First-principles data

We ran r2SCAN+rVV10 on one Pb atom on free-standing monolayer 1H-MoS2 with three empty S columns about one ring (where it lands) and found that its Bader charge of Pb is 0.37 e, its Hirshfeld moment of Pb is 0.00 μB, its net spin moment is 0.0 μB and its shortest Pb-Mo distance is 2.91 Å.
We ran r2SCAN meta-GGA on cleavage through a sheet of Pb on Mo sites in the (100) plane of Mo (Im-3m, no. 229) (2.52 Pb atoms/nm² (1 per 4 primitive in-plane cells), charge-neutral supercell, cleavage plane between atomic layers 1.58 Å apart, Pb in the crystal prior to cleavage) (remark: r2SCAN probably overstates the clean faces' magnetism) and found that its Bader charge of Pb is -0.39 e, its shortest Pb-Mo distance is 2.823 Å and its expansion normal to the sheet is 0.11 Å.